Within r2SCAN, LiCeGe2 in Pnma is found to have a states at the Fermi level of 0.27 per eV per atom.